DFT results

When SbO2At [Cmcm] (+1% biaxial strain in the (001) plane) is calculated with r2SCAN+D3(BJ) (remark: doubtful), the electronic density of states near the Fermi level (within about 0.2 eV) is 0.339 states/eV per atom. When W2IrNi [Pmmm, no. 47] is calculated with DFT-HSE06, the electronic density of states near the Fermi level (within about 0.2 eV) is 0.426 states/eV per atom and the average electron speed at the Fermi level is 5.647 10⁵ m/s. When YNiB2 [Amm2] (at 2 GPa) is calculated with rev-vdW-DF2, the electronic density of states near the Fermi level (within about 0.2 eV) is 0.664 states/eV per atom and the average electron speed at the Fermi level is 2.617 10⁵ m/s. When MoTaSe4 [P-6m2, no. 187] (on the lattice of MoVSe4) is calculated with PBEsol+SOC, the electronic density of states near the Fermi level (within about 0.2 eV) is 0.398 states/eV per atom. When Zr3W [Immm, no. 71] (on the lattice of Ta3W) is calculated with DFT-HSE06, the electronic density of states near the Fermi level (within about 0.2 eV) is 0.894 states/eV per atom and the average electron speed at the Fermi level is 4.842 10⁵ m/s. When orthorhombic ruthenium diboride is calculated with vdW-DF3-opt1, the electronic density of states near the Fermi level (within about 0.2 eV) is 0.216 states/eV per atom. We ran MS-PBEl on HgSn3Te3Se [Amm2, no. 38] (on the lattice of PbSn3Te3Se) and found that its electronic density of states near the Fermi level (within about 0.2 eV) is 0.120 states/eV per atom. When Hf5Pt3 [P-4m2, no. 115] (+1% uniaxial strain along [001]) is calculated with DFT-r2SCAN, the electronic density of states near the Fermi level (within about 0.2 eV) is 0.667 states/eV per atom, the E_strained − E_unstrained is 1.749 meV per atom and the uniaxial normal stress (compression negative) is 2.747 GPa. We ran DFT (LDA) on CaAg2Zn2 [I4/mmm, no. 139] and found that its electronic density of states near the Fermi level (within about 0.2 eV) is 0.443 states/eV per atom. When RhPdAs [F-43m, no. 216] is calculated with LDA (VWN), the electronic density of states near the Fermi level (within about 0.2 eV) is 0.611 states/eV per atom and the average electron speed at the Fermi level is 4.125 10⁵ m/s. We ran DFT-r2SCAN on Hf3CO2 [I4/mmm, no. 139] and found that its electronic density of states near the Fermi level (within about 0.2 eV) is 0.343 states/eV per atom and its in-plane Drude plasma frequency is 7.548 eV. When Ti4CN2 [I4/mmm, no. 139] is calculated with WC, the electronic density of states near the Fermi level (within about 0.2 eV) is 0.605 states/eV per atom.